## clean Mo(100) + 1.3 Cl/nm², recoil ejection of MoCl from the surface, kick along the outward normal to the group MoCl as a whole with ligands that it shared with its neighbours, which has 9 Mo-Mo and 1 Cl-Mo bonds to the surface and whose Mo lies 2.11 Å below the highest atom, 0.79 nm² cell at 0 K, one trajectory after a recoil of 8.232 eV
r2SCAN molecular dynamics results
magnetic moment summed over the atomic spheres of the MoCl at 15.9 fs: 0.00 μ_B
magnetic moment summed over the atomic spheres of the MoCl at 33.59 fs: 2.67 μ_B
magnetic moment summed over the atomic spheres of the MoCl at 53.54 fs: 3.22 μ_B
magnetic moment summed over the atomic spheres of the MoCl at 76.5 fs: 3.54 μ_B
magnetic moment summed over the atomic spheres of the MoCl at 101.5 fs: 3.81 μ_B
magnetic moment summed over the atomic spheres of the MoCl at 131 fs: 3.94 μ_B